Calculated properties

r2SCAN meta-GGA run on KSr2ScSi2O8 in P-3m1 finished: volumetric mass density = 3.89 g/cm³, formation energy ΔEcp relative to the most competing phases = 15 meV atom⁻¹, crystal binding energy relative to isolated atoms = 6.12 eV atom⁻¹
r2SCAN meta-GGA run on Pb2TeS in R-3m, (21-34) surface finished: γ_surf = 0.25 J/m^2
r2SCAN meta-GGA run on Cu7Ge in Pmmn finished: ΔEf = 0.01 eV atom⁻¹
r2SCAN meta-GGA run on CoMn2Ge in Imm2 finished: ΔEf = -0.14 eV atom⁻¹
r2SCAN, against HSE06's band edges run on MgCa2O3 in P-3m1, Mg-on-Ca antisite finished: depth of the donor charge transition level from the CBM = 5.16 eV, deepest defect level measured from the nearest band edge = 0.57 eV
r2SCAN+rVV10 run on (30-1)-oriented Cd2Si2As3P surface in C2 finished: γ_surf = 0.83 J/m^2
r2SCAN+rVV10 run on (211)-oriented Zr2N surface in P4_2/mnm finished: workfunction = 3.24 eV
r2SCAN meta-GGA run on (111)-oriented YLaO3 surface in Ibca finished: VBM depth below vacuum = 5.06 eV
r2SCAN meta-GGA run on NbHoB4 in Pbam finished: shear modulus μ = 181 GPa, Young's modulus of elasticity = 422 GPa
r2SCAN meta-GGA run on (310)-oriented Pt7Ni3 surface in C2/m finished: γ_surf = 1.83 J/m^2
r2SCAN meta-GGA run on L13 CuPt3 finished: shear modulus μ = 87 GPa, Young's modulus of elasticity = 234 GPa
HSE06 hybrid DFT run on Er2CI2 in P-3m1 (remark: 4f levels left out) finished: theoretical minimum direct band gap = 1.63 eV
r2SCAN+rVV10 run on G-phase Co16Hf6Ge7 finished: volumetric mass density = 11.13 g/cm³, formation energy ΔEcp relative to the most competing phases = 18 meV atom⁻¹, crystal binding energy relative to isolated atoms = 5.53 eV atom⁻¹, electronic DOS g(EF) = 0.37 per eV per atom
the study of doping limits (r2SCAN+rVV10, against HSE06's band edges) run on beta-Mg3As2 finished: p-type pinning level E_pin − E_VBM = -0.53 eV, CBM energy minus n-type Fermi-level pinning energy = 0.056 eV
r2SCAN meta-GGA run on PtNi4 in Imma finished: ΔEf = 0.00 eV atom⁻¹
r2SCAN meta-GGA run on GaNi7As2 in I4/mmm finished: ΔEf = -0.25 eV atom⁻¹
r2SCAN meta-GGA run on Ba8Zn15BeO24 in Fmm2, (100) surface finished: γ_surf = 0.81 J/m^2
r2SCAN meta-GGA run on (103)-oriented Sn7Cu5 surface in I4mm finished: γ_surf = 0.44 J/m^2
r2SCAN meta-GGA run on GaSc3O6 in R-3 finished: volumetric mass density = 4.39 g/cm³, formation energy ΔEcp relative to the most competing phases = 11 meV atom⁻¹, crystal binding energy relative to isolated atoms = 6.60 eV atom⁻¹
DD-r2SCANH with spin-orbit coupling run on Ag2GeTeO6 in R3 finished: lowest direct band-to-band transition energy minus band gap in DD-r2SCANH = 0.02 eV
r2SCAN meta-GGA run on Ca3GeN3 in R-3, (0001) surface finished: γ_surf = 1.01 J/m^2
r2SCAN+rVV10 run on (112)-oriented In7Pt4La3 surface in C2/m finished: workfunction = 3.92 eV
r2SCAN+rVV10 run on TiCd4Ag8Si3Te8Se8 in C2 finished: shear modulus μ = 12 GPa, Young's modulus of elasticity = 33 GPa
r2SCAN meta-GGA run on GaNi3Sc4 in R-3m finished: shear modulus μ = 49 GPa, Young's modulus of elasticity = 129 GPa